Calculated properties

We ran r²SCAN+rVV10 and r²SCAN on triclinic InSe3 (P1, #1) and found that its highest longitudinal piezoelectric constant e is 0.39 C/m², its maximum longitudinal piezoelectric coefficient d_33* is 14.3 pC/N, its largest shear piezoelectric strain coefficient is 37.2 pC/N, its abs(d_h) is 6.0 pC/N, its maximum g_33 over all directions is 146 mV m/N and its max. coupling kt² is 4.7 %. We ran r²SCAN on Zr2Ni2GaSb (I-42d) and found that its highest longitudinal piezoelectric constant e is 0.25 C/m², its maximum longitudinal piezoelectric coefficient d_33* is 1.7 pC/N, its largest shear piezoelectric strain coefficient is 3.0 pC/N, its abs(d_h) is 0.0 pC/N, its maximum g_33 over all directions is 7.4 mV m/N and its max. coupling kt² is 0.1 %. We ran r²SCAN on tetragonal ordered ZnSn0.5Si0.5P2 (I-4, #82) and found that its highest longitudinal piezoelectric constant e is 0.02 C/m², its maximum longitudinal piezoelectric coefficient d_33* is 0.2 pC/N, its largest shear piezoelectric strain coefficient is 1.0 pC/N, its abs(d_h) is 0.0 pC/N, its maximum g_33 over all directions is 2.3 mV m/N and its max. coupling kt² is 0.0 %. We ran r²SCAN+rVV10 and r²SCAN on Ba5OS4 (I4) and found that its highest longitudinal piezoelectric constant e is 0.50 C/m², its maximum longitudinal piezoelectric coefficient d_33* is 6.0 pC/N, its largest shear piezoelectric strain coefficient is 5.5 pC/N, its abs(d_h) is 3.3 pC/N, its maximum g_33 over all directions is 52.4 mV m/N and its max. coupling kt² is 2.4 %. We ran r²SCAN on hexagonal La3(TeO6)(BO3) (P63, #173) and found that its highest longitudinal piezoelectric constant e is 0.17 C/m², its maximum longitudinal piezoelectric coefficient d_33* is 0.9 pC/N, its largest shear piezoelectric strain coefficient is 2.9 pC/N, its abs(d_h) is 1.1 pC/N, its maximum g_33 over all directions is 7.5 mV m/N and its max. coupling kt² is 0.1 %. We ran r²SCAN on tetragonal Cu2ZnTiS4 (I-42m, #121) and found that its highest longitudinal piezoelectric constant e is 0.05 C/m², its maximum longitudinal piezoelectric coefficient d_33* is 0.7 pC/N, its largest shear piezoelectric strain coefficient is 4.4 pC/N, its abs(d_h) is 0.0 pC/N, its maximum g_33 over all directions is 5.9 mV m/N and its max. coupling kt² is 0.0 %. When InCrSbO6 (P42nm) is calculated with r²SCAN+U and HSE06, the highest longitudinal piezoelectric constant e is 0.47 C/m², the maximum longitudinal piezoelectric coefficient d_33* is 4.1 pC/N, the largest shear piezoelectric strain coefficient is 10.7 pC/N, the abs(d_h) is 0.1 pC/N, the maximum g_33 over all directions is 19.2 mV m/N and the max. coupling kt² is 0.4 %. When trigonal SrRuIrO6 (P312, #149) is calculated with r²SCAN and HSE06, the highest longitudinal piezoelectric constant e is 0.29 C/m², the maximum longitudinal piezoelectric coefficient d_33* is 3.1 pC/N, the largest shear piezoelectric strain coefficient is 6.3 pC/N, the abs(d_h) is 0.0 pC/N, the maximum g_33 over all directions is 18.9 mV m/N and the max. coupling kt² is 0.2 %. We ran r²SCAN+rVV10 and r²SCAN on rhombohedral Ag3TaSe3S (R3m, #160) and found that its highest longitudinal piezoelectric constant e is 0.07 C/m², its maximum longitudinal piezoelectric coefficient d_33* is 5.0 pC/N, its largest shear piezoelectric strain coefficient is 8.6 pC/N, its abs(d_h) is 0.2 pC/N, its maximum g_33 over all directions is 102 mV m/N and its max. coupling kt² is 0.3 %. We ran r²SCAN+U+rVV10 and HSE06 on trigonal FeCl3 (ferric chloride) (P312, #149) and found that its highest longitudinal piezoelectric constant e is 0.00 C/m², its maximum longitudinal piezoelectric coefficient d_33* is 0.0 pC/N, its largest shear piezoelectric strain coefficient is 0.0 pC/N, its abs(d_h) is 0.0 pC/N, its maximum g_33 over all directions is 0.0 mV m/N and its max. coupling kt² is 0.0 %. When TiIrZnAl (F-43m) is calculated with r²SCAN, the highest longitudinal piezoelectric constant e is 0.65 C/m², the maximum longitudinal piezoelectric coefficient d_33* is 2.7 pC/N, the largest shear piezoelectric strain coefficient is 4.7 pC/N, the abs(d_h) is 0.0 pC/N, the maximum g_33 over all directions is 5.8 mV m/N and the max. coupling kt² is 0.3 %. We ran r²SCAN+rVV10 and r²SCAN on cubic Sr2P7I (P213, #198) and found that its highest longitudinal piezoelectric constant e is 0.29 C/m², its maximum longitudinal piezoelectric coefficient d_33* is 6.9 pC/N, its largest shear piezoelectric strain coefficient is 11.9 pC/N, its abs(d_h) is 0.0 pC/N, its maximum g_33 over all directions is 63.2 mV m/N and its max. coupling kt² is 1.3 %. We ran r²SCAN on rhombohedral Cu3VSeS3 (R3m, #160) and found that its highest longitudinal piezoelectric constant e is 0.13 C/m², its maximum longitudinal piezoelectric coefficient d_33* is 3.0 pC/N, its largest shear piezoelectric strain coefficient is 5.3 pC/N, its abs(d_h) is 0.3 pC/N, its maximum g_33 over all directions is 45.7 mV m/N and its max. coupling kt² is 0.4 %. When rhombohedral CdS (cadmium sulphide) (R3m, #160) is calculated with r²SCAN+rVV10 and r²SCAN, the highest longitudinal piezoelectric constant e is 0.48 C/m², the maximum longitudinal piezoelectric coefficient d_33* is 10.5 pC/N, the largest shear piezoelectric strain coefficient is 16.2 pC/N, the abs(d_h) is 0.3 pC/N, the maximum g_33 over all directions is 119 mV m/N and the max. coupling kt² is 2.9 %. When hexagonal Na3Ca3InP4 (P63mc, #186) is calculated with r²SCAN, the highest longitudinal piezoelectric constant e is 0.39 C/m², the maximum longitudinal piezoelectric coefficient d_33* is 6.3 pC/N, the largest shear piezoelectric strain coefficient is 9.7 pC/N, the abs(d_h) is 1.9 pC/N, the maximum g_33 over all directions is 42.8 mV m/N and the max. coupling kt² is 1.2 %. We ran r²SCAN+rVV10 and r²SCAN on orthorhombic Al2Se2S (Imm2, #44) and found that its highest longitudinal piezoelectric constant e is 0.26 C/m², its maximum longitudinal piezoelectric coefficient d_33* is 4.3 pC/N, its largest shear piezoelectric strain coefficient is 10.4 pC/N, its abs(d_h) is 1.0 pC/N, its maximum g_33 over all directions is 68.0 mV m/N and its max. coupling kt² is 1.3 %. We ran r²SCAN on Cu2S (P43212) and found that its highest longitudinal piezoelectric constant e is 0.00 C/m², its maximum longitudinal piezoelectric coefficient d_33* is 0.0 pC/N, its largest shear piezoelectric strain coefficient is 1.7 pC/N, its abs(d_h) is 0.0 pC/N, its maximum g_33 over all directions is 0.0 mV m/N and its max. coupling kt² is 0.0 %. We ran r²SCAN on monoclinic GeSiON2 (Cm, #8) and found that its highest longitudinal piezoelectric constant e is 0.32 C/m², its maximum longitudinal piezoelectric coefficient d_33* is 2.2 pC/N, its largest shear piezoelectric strain coefficient is 4.9 pC/N, its abs(d_h) is 0.3 pC/N, its maximum g_33 over all directions is 39.4 mV m/N and its max. coupling kt² is 0.6 %. We ran r²SCAN on trigonal Sr2Zn2O2SeS (P3m1, #156) and found that its highest longitudinal piezoelectric constant e is 0.47 C/m², its maximum longitudinal piezoelectric coefficient d_33* is 7.3 pC/N, its largest shear piezoelectric strain coefficient is 12.5 pC/N, its abs(d_h) is 1.3 pC/N, its maximum g_33 over all directions is 83.3 mV m/N and its max. coupling kt² is 2.1 %. We ran r²SCAN on orthorhombic Cu2SiS3 (Imm2, #44) and found that its highest longitudinal piezoelectric constant e is 0.27 C/m², its maximum longitudinal piezoelectric coefficient d_33* is 2.2 pC/N, its largest shear piezoelectric strain coefficient is 4.1 pC/N, its abs(d_h) is 1.7 pC/N, its maximum g_33 over all directions is 20.8 mV m/N and its max. coupling kt² is 0.4 %. When monoclinic ordered Ga0.25Al0.75N (Cm, #8) is calculated with r²SCAN, the highest longitudinal piezoelectric constant e is 1.24 C/m², the maximum longitudinal piezoelectric coefficient d_33* is 4.1 pC/N, the largest shear piezoelectric strain coefficient is 5.2 pC/N, the abs(d_h) is 0.5 pC/N, the maximum g_33 over all directions is 45.0 mV m/N and the max. coupling kt² is 4.5 %. When Ag2AsPSe4 (P1) is calculated with r²SCAN+rVV10 and r²SCAN, the highest longitudinal piezoelectric constant e is 0.27 C/m², the abs(d_h) is 9.4 pC/N, the max. coupling kt² is 2.5 %, the peak electromechanical coupling k² of the shear thickness mode is 3.2 %, the maximum clamped-film piezoelectric constant e_31,f is 0.21 C/m² and the energy harvesting figure of merit in the optimum orientation is 0.58 GPa. We ran r²SCAN on GaO (P41212) and found that its highest longitudinal piezoelectric constant e is 0.00 C/m², its maximum longitudinal piezoelectric coefficient d_33* is 0.0 pC/N, its largest shear piezoelectric strain coefficient is 2.4 pC/N, its abs(d_h) is 0.0 pC/N, its maximum g_33 over all directions is 0.0 mV m/N and its max. coupling kt² is 0.0 %. We ran r²SCAN and HSE06 on orthorhombic BaCu(PO4)F (P212121, #19) and found that its highest longitudinal piezoelectric constant e is 0.05 C/m², its maximum longitudinal piezoelectric coefficient d_33* is 0.3 pC/N, its largest shear piezoelectric strain coefficient is 3.4 pC/N, its abs(d_h) is 0.0 pC/N, its maximum g_33 over all directions is 3.5 mV m/N and its max. coupling kt² is 0.0 %. When orthorhombic CaH4C4O6 (calcium tartrate) (C2221, #20) is calculated with r²SCAN, the highest longitudinal piezoelectric constant e is 0.01 C/m², the maximum longitudinal piezoelectric coefficient d_33* is 0.7 pC/N, the largest shear piezoelectric strain coefficient is 10.1 pC/N, the abs(d_h) is 0.0 pC/N, the maximum g_33 over all directions is 15.2 mV m/N and the max. coupling kt² is 0.0 %. When monoclinic Sr2Ti6O11N2 (Cm, #8) is calculated with r²SCAN, the highest longitudinal piezoelectric constant e is 1.26 C/m², the maximum longitudinal piezoelectric coefficient d_33* is 9.9 pC/N, the largest shear piezoelectric strain coefficient is 12.8 pC/N, the abs(d_h) is 5.6 pC/N, the maximum g_33 over all directions is 26.6 mV m/N and the max. coupling kt² is 2.5 %. We ran r²SCAN on Al9Si2O16(BO3) (Cm) and found that its highest longitudinal piezoelectric constant e is 0.82 C/m², its maximum longitudinal piezoelectric coefficient d_33* is 4.9 pC/N, its largest shear piezoelectric strain coefficient is 5.5 pC/N, its abs(d_h) is 2.2 pC/N, its maximum g_33 over all directions is 72.0 mV m/N and its max. coupling kt² is 4.3 %. We ran r²SCAN+rVV10 and r²SCAN on orthorhombic Ag2ZnI4 (silver tetraiodozincate) (Pmn21, #31) and found that its highest longitudinal piezoelectric constant e is 0.17 C/m², its maximum longitudinal piezoelectric coefficient d_33* is 10.1 pC/N, its largest shear piezoelectric strain coefficient is 20.6 pC/N, its abs(d_h) is 4.4 pC/N, its maximum g_33 over all directions is 179 mV m/N and its max. coupling kt² is 1.3 %. When triclinic Mn2GaCrO6 (P1, #1) is calculated with r²SCAN+U and HSE06, the highest longitudinal piezoelectric constant e is 1.24 C/m², the maximum longitudinal piezoelectric coefficient d_33* is 7.7 pC/N, the largest shear piezoelectric strain coefficient is 13.8 pC/N, the abs(d_h) is 3.4 pC/N, the maximum g_33 over all directions is 57.2 mV m/N and the max. coupling kt² is 4.4 %. We ran r²SCAN+U and HSE06 on orthorhombic Sr(VO)2(PO4)2 (Fdd2, #43) and found that its highest longitudinal piezoelectric constant e is 0.77 C/m², its maximum longitudinal piezoelectric coefficient d_33* is 4.2 pC/N, its largest shear piezoelectric strain coefficient is 7.2 pC/N, its abs(d_h) is 3.9 pC/N, its maximum g_33 over all directions is 41.7 mV m/N and its max. coupling kt² is 2.4 %. We ran r²SCAN on tetragonal GaAlTeO6 (P42nm, #102) and found that its highest longitudinal piezoelectric constant e is 0.03 C/m², its maximum longitudinal piezoelectric coefficient d_33* is 0.1 pC/N, its largest shear piezoelectric strain coefficient is 0.2 pC/N, its abs(d_h) is 0.0 pC/N, its maximum g_33 over all directions is 1.0 mV m/N and its max. coupling kt² is 0.0 %. We ran r²SCAN+rVV10 and r²SCAN on Cu2WSe4 (I-42m) and found that its highest longitudinal piezoelectric constant e is 0.03 C/m², its maximum longitudinal piezoelectric coefficient d_33* is 1.4 pC/N, its largest shear piezoelectric strain coefficient is 4.7 pC/N, its abs(d_h) is 0.0 pC/N, its maximum g_33 over all directions is 21.2 mV m/N and its max. coupling kt² is 0.0 %.